Calculated properties

wurtzite CdS (P6₃mc) in which 1.39% of the S sites hold Br, a dopant density of 2.8×10²⁰ cm⁻³, periodic array of neutral dopants, at the undoped r2SCAN+rVV10 lattice, no spin-orbit coupling by LAK on r²SCAN geometries (remark: not checked against measurements) -> ratio of free-electron concentration to dopant concentration 1
β-Ga2O3 [C2/m], Fe on Ga's site next to Li on Ga's site, charge +1, spin 3, on the Ga site with 4 O at a mean 1.84 Å and the Ga site with 6 O at a mean 2.00 Å, about C1 symmetry, nucleus: O with 2 Ga at 1.90 to 2.02 Å and 1 Li at 1.95 Å, 4.61 Å from the atom with the most spin by HSE06 -> isotropic hyperfine interaction with the oxygen-17 nucleus -9.89 MHz, anisotropic part b of the ¹⁷O hyperfine interaction (A∥ = a_iso + 2b) -21.1 MHz, C_Q(¹⁷O) -12.5 MHz, η 0.48, site spin magnetisation (Voronoi-cell integration) 0.832 electrons, s-orbital spin population in the atom's PAW sphere 0.013 electrons
amorphous Ga-Zn mixed oxide with a molar Ga-to-Zn ratio of 1:2, O atom (bonded to 3 Ga; 3.81 Å from the defect) at an O vacancy (charge 0; the missing O was bonded to 2 Ga and 1 Zn; nearest metals Zn at 1.5 Å, Ga at 1.9 Å, Ga at 2.4 Å, Ga at 2.9 Å and Zn at 3.2 Å) by r2SCAN (remark: not checked against measurements; a learned potential made the glass; includes a lasting rearrangement of the glass; with the core hole its sign may differ) -> ΔE_B(O 1s, initial state) with respect to the pristine-film O average 0.70 eV, initial-state O 1s core-level binding energy shift relative to the same atom in the defect-free structure 0.27 eV
interstitial O near the Al2O3/Al0.25Ga0.75N(0001) interface, 5.4 Å into the Al0.25Ga0.75N from interface 2, the N face, (000-1), of Al0.25Ga0.75N against Al2O3, bonded to 2 Al + 2 Ga at charge +2, bonded to 2 Al + 1 N at charge 0 by HISS (remark: one site in one model; includes a wider rearrangement of the stack; the defect moves or rebonds away from this site; the same calculation in HSE06 missed its lab check) -> Fermi level position above the Al0.25Ga0.75N VBM where the stable charge state changes between +2 and 0 1.79 eV
Mo1 Si2 [I4/mmm, tetragonal], scandium diffusing by the vacancy mechanism, on Mo's site, paired with a vacancy of Mo by PBEsol on r²SCAN geometries (remark: the same calculation in r2SCAN missed its lab check; may not be converged with the cell's size; an upper bound) -> Q at fixed vacancy concentration 5.94 eV
amorphous In-Ga mixed oxide with a molar In-to-Ga ratio of 1:2, O atom (bonded to 1 In and 2 Ga; 2.63 Å from the defect) at interstitial H (charge -1; as a hydroxyl; nearest metals Ga at 2.5 Å, Ga at 2.5 Å, Ga at 2.5 Å, Ga at 2.6 Å and In at 2.8 Å) by LAK on r²SCAN geometries (remark: such values missed their lab check; a learned potential made the glass; metals trap two of the electrons, and in HSE06 such forms are almost never as stable as charge +1; includes a lasting rearrangement of the glass) -> ¹⁷O QCC (C_Q) 3.48 MHz
planar-constrained hexagonal h-Zn0.67Mg0.33O doped with Sc on 12.5% of cation sites and charge-balanced by 6.25% cation vacancies, stress-free, one quasi-random Zn23Mg16Sc6O48 cell by r²SCAN+rVV10 (remark: not checked against measurements) -> relative energy (wurtzite phase = 0) -15.9 meV per formula unit
heavily carbon-doped BAs (F-43m, 1.1×10²¹ dopant atoms/cm³ on 3.12% of the boron sites), periodic array of neutral dopants, at the undoped r2SCAN lattice, no spin-orbit coupling by HSE06 on r²SCAN geometries (remark: this method missed its lab check) -> optical mass m_opt of the unperturbed host bands filled to the same electron concentration 0.368 mₑ, unscreened plasma energy E_p for an equal density of conduction electrons in the frozen band structure of the undoped crystal 2.07 eV
Q³ α-cristobalite SiO2(101) surface (4.9 SiOH nm⁻²), band of the O-H stretch of OH bonded to Hf and Si (one mode per cell) at the reacting site before the step O-Hf(OMe)3* + H2S → O-Hf(OMe)2(SH)* + MeOH (earlier: Hf(OMe)4 monomer binds at O-H and loses OMe as MeOH), 1.6 nm² cell by r²SCAN+rVV10 (remark: not checked against measurements) -> integrated IR absorption intensity per cell, polarised along the surface normal 15 km/mol
amorphous In-Ga-Zn-O (In:Ga:Zn = 5:1:6), In atom (with a share of the trapped electrons; neighbours O at 2.15, 2.18, 2.20, 2.27 and 2.31 Å; nearest metal Zn at 2.62 Å; 2.53 Å from the defect) at interstitial H (charge -1; as a hydroxyl; nearest metals Ga at 2.4 Å, In at 2.5 Å, Ga at 2.5 Å, Zn at 2.6 Å and Zn at 2.6 Å) by HSE06 ΔSCF on r²SCAN geometries (remark: not checked against measurements; a learned potential made the glass; it may ionize in a larger cell; metals trap two of the electrons, and in HSE06 such forms are almost never as stable as charge +1; includes a lasting rearrangement of the glass; without the cell's charged background, about 0.2 eV higher per unit of positive charge) -> In 3d XPS binding energy shift vs. the mean over In atoms in the defect-free film -0.80 eV
bare monoclinic HfO2(-111), reaction WF5* → WF4* + F* (further dissociation; following WF6 → WF5* + F*; the grafted W is bonded to two O of the surface), 1.31 nm² cell by r²SCAN+rVV10 (remark: the saddle may be that of another motion) -> TS bond length of the W–F bond that is cleaved 3.84 Å, lower limit of the transition-state imaginary frequency 66 cm^-1
monoclinic (P21/c) ZrO2 with Y on 3.12% and Gd on 3.12% of cation sites and compensating vacancies on 1.56% of O sites, stress-free, one quasi-random Zr30YGdO63 cell by HSE06 on r²SCAN+rVV10 geometries (remark: not checked against measurements; 4f levels left out) -> calculated energy band gap (counting any defect levels) 5.15 eV
a CuInP2S6-type monolayer of CuBiP2S6 in its polar form, the polar form is taken with its dipole pointing up, in an applied vertical field D/ε0, positive upward, atoms held fixed, steps are vacuum above minus below, without the applied field's own drop by r²SCAN+rVV10 (remark: not checked against measurements) -> dipole potential step at E_ext = 2 V/nm 1323.3 mV
amorphous In2O3, In atom (neighbours O at 2.06, 2.14, 2.16 and 2.18 Å; H at 1.88 Å; nearest metal In at 3.21 Å; 1.88 Å from the defect) at an O vacancy holding one H (charge +1; as H on metal; the missing O was bonded to 4 In; nearest metals In at 1.9 Å, In at 2.2 Å, In at 2.2 Å, In at 2.7 Å and In at 3.4 Å) by r2SCAN (remark: not checked against measurements; a learned potential made the glass; without the cell's charged background, about 0.2 eV higher per unit of positive charge; with the core hole its sign may differ) -> ΔE_B(In 1s, initial state) with respect to the pristine-film In average 0.47 eV, initial-state In 1s core-level binding energy shift relative to the same atom in the defect-free structure 0.27 eV
monoclinic ZrO2 [P21/c], Si on Zr's site next to Y on Zr's site, charge 0, spin 1/2, about C1 symmetry, nucleus: Zr with 7 O at 2.05 to 2.31 Å, 2.12 Å from the atom with the most spin by HSE06 (remark: a lower, rearranged state exists; the isotropic part is numerically unsure by about 3 MHz; the isotropic part lacks core polarization) -> smallest-magnitude principal value of the ⁹¹Zr hyperfine tensor 20.9 MHz, intermediate-magnitude principal value of the ⁹¹Zr hyperfine tensor 23.4 MHz, zirconium-91 principal hyperfine coupling (largest in magnitude) 24.7 MHz
bare W(110), surface W atom (bonded to 10 W, and to Cl and W of the adsorbate; 0.1 Å above the adsorbate-free surface's top heavy atom) beside reacted WOCl4 (split into ClOW (on W) and 3 × Cl (on W)), coverage 0.88 per nm² by PBEsol ΔSCF on r²SCAN+rVV10 geometries (remark: its lab check passed, but had no case like this; other products may be lower) -> W 4f7/2 core-level binding energy relative to E_F (calibrated against one experimental peak) 31.43 eV, XPS chemical shift of W 4f7/2 from the substrate component 0.04 eV
N_O with added H near the a-HfO2/a-In3GaZn2O8 interface, 0.5 Å into the amorphous In3GaZn2O8 from interface 1 by HSE06 (remark: one site in one model; the passivant doesn't stay bonded at the defect) -> net magnetic moment (spin only) in charge state +1 1 μB, highest Hirshfeld atomic spin density, on N, q = +1 0.77 μB
clean Ru(0001), band of the torsion of CH3 bonded to three Ru (mixed with the rock of CH3 bonded to three Ru; one mode per cell) at the reacting site after the step SiMe3* → SiMe2* + Me* (earlier: SiMe3(NMe2) dissociates at its bond to NMe2), 1.0 nm² cell by r²SCAN+rVV10 (remark: the product may have lower forms) -> assigned motion's contribution to the vibrational band 64 %
CH3CCHC(CH2)O* → CH2CCHC(CH2)O* + H* on the Ni/Si-terminated NiSi(010) surface (lattice parameters b < a < c) by rev-vdW-DF2 -> length of the breaking C-H bond in the transition state 1.74 Å, magnitude of the TS imaginary frequency with the slab atoms held fixed 772 cm^-1, net adsorbate charge at the transition state from Bader analysis -2.10 e, zero-point energy correction to the forward activation energy -0.15 eV
hydrogen-terminated 4H-SiC(0001) with one Si-H bond per top-layer Si atom, etch step (*C)3Si• + PF5(g) → (*C)3SiF + PF4(g) (the dangling bond taking F from PF5), 0.98 nm² cell by r²SCAN+rVV10 (remark: on the hexagonally stacked one of this polytype's two terraces) -> Si-F distance at the transition state (a bond that the reaction forms) 2.27 Å, scissile F–P bond length in the transition structure 1.71 Å, lower limit of the transition-state imaginary vibrational frequency 375 cm^-1
a bilayer of BiTeBr (Br-Bi-Te from the bottom) on BiTeBr (Te-Bi-Br from the bottom) sliding from AbC AcB to AbC BaC stacking, sites lettered from the bottom, anions in capitals by optB86b-vdW (remark: not checked against measurements) -> fixed lattice constant (a = a_monolayer) 4.265 Å, Δ(V_vac,top − V_vac,bottom) 17.3 mV, switchable 2D sheet polarization (half the size of the change in dipole per area normal to the plane) 0.077 pC/m, monolayer 2D elastic constant C11 29.7 N/m, monolayer 2D elastic constant C12 8.0 N/m
monoclinic HfO2(010) film with Mo(110) top and bottom electrodes and 5.6 × 10¹⁴ cm⁻² of extra oxygen, O atom (bonded to 1 Hf at 1.97 Å and 2 Mo at 2.03 to 2.09 Å; 3.4 Å from the defect's centre; 1.3 Å outside the electrode's outer plane) at Y on Hf's site (3.0 Å into the monoclinic HfO2(010) from the electrode's outer plane) in a stack by r²SCAN ΔSCF (remark: atoms' shifts narrowly missed their lab check; one small model of the interface; atoms move off their sites) -> XPS binding-energy shift of O 1s from the same atom's defect-free value 0.39 eV
anatase (TiO2), titanium-site manganese (MnTi), charge -2, spin 5/2, about D2d symmetry, nucleus: O with 2 Ti at 1.83 to 1.91 Å and 1 Mn at 2.05 Å, 2.05 Å from the atom with the most spin, mean of 4 alike by r²SCAN on HSE06 geometries -> C_Q(¹⁷O) -0.75 MHz, site spin magnetisation (Voronoi-cell integration) 0.037 electrons
Hf(HBr)(NH2)Br2 adsorbed on Hf/N-terminated HfN(100) by rev-vdW-DF2 (remark: this method missed its lab check; a structure isn't fully relaxed; a bond is so stretched that an adsorbate may be little more than its pieces; some starts fell apart, so it may be short-lived) -> energy of formation from Hf(s), HBr(g), NH3(g) and H2(g) -6.80 eV
the gas-phase dissociation Co(MeCp)(C4H6) → Co(C4H6) + MeCp, ligand: butadiene by r²SCAN-D4//ωB97X-D3(BJ) (remark: not checked against measurements; the double hybrid and the other functionals disagree; a ground state's spin is unsure) -> BDE(0 K) 4.19 eV
polar orthorhombic (Pca21) ZrO2 with Al on 3.12% of the cation sites and Cl on 1.56% of the anion sites, stress-free, one quasi-random Zr31AlO63Cl cell by LDA (remark: not checked against measurements) -> a-axis length 5.233 Å, cell parameter b 5.018 Å, c 5.038 Å
N_ad on NbSi2(10-12) (Si termination), 1.0 N atoms/nm², most stable site by rev-vdW-DF2 -> N height above the topmost atoms of the clean surface -0.15 Å, shortest N–Si distance 1.74 Å, shortest N–Nb distance 1.99 Å, AIM atomic charge q_N -1.61 e
cubic CaF2, calcium-site lead (PbCa) by HSE06 -> distance between Pb and its nearest neighbor F in the -3 charge state 2.49 Å, magnitude of the Pb displacement from its lattice site for defect charge -3 0.73 Å, distance between Pb and its nearest neighbor F in the -4 charge state 3.04 Å, magnitude of the Pb displacement from its lattice site for defect charge -4 0.78 Å
the gas-phase protolysis MoH2(EtCp)2 + HCl → MoH2(EtCp)Cl + EtCpH, EtCpH: 1-ethylcyclopentadiene by ωB97M-V//ωB97X-D3(BJ) (remark: this method missed its lab check on transition metals' reaction enthalpies) -> 298 K reaction enthalpy 128.8 kJ/mol, reaction free energy ΔG at 100 °C and 1 bar 104.4 kJ/mol, reaction free energy ΔG at 200 °C and 1 bar 97.8 kJ/mol, reaction free energy ΔG at 300 °C and 1 bar 91.3 kJ/mol, reaction free energy ΔG at 400 °C and 1 bar 85.0 kJ/mol
atomic F on the N-terminated ε-TaN(10-11) surface, the most weakly bound atom of an adsorbed layer of 9.5 F atoms/nm² (8 per cell), with the others left on the surface, most stable site by rev-vdW-DF2 -> greatest distance moved by a host atom under the combined influence of the cell's F atoms 0.27 Å, energy cost of the host-lattice distortion caused by all F atoms in the cell together 1.71 eV
Si-H bond oxidation by HO2⁻ in water (Si cluster model Si(SiH3)3-H), 6 further explicit waters, etchant at 1 mol/L, one-step oxidation by ωB97M-V/SMD//B3LYP-D4 (remark: this method missed its lab check; probably too high, as this functional overestimates saddles with a long O-O bond) -> electronic energy of the transition state relative to the separated reactants (Si-O forms, H-O forms, Si-H breaks and O-O breaks) 45.8 kJ/mol
atomic carbon adsorbed on the Si–Ti-terminated (210) surface of TiSi, axes b < c < a, 1.0 C atoms/nm², most stable site by rev-vdW-DF2 -> C height above the topmost atoms of the clean surface -0.32 Å, shortest C–Si distance 1.83 Å, shortest C–Ti distance 1.94 Å, AIM atomic charge q_C -2.16 e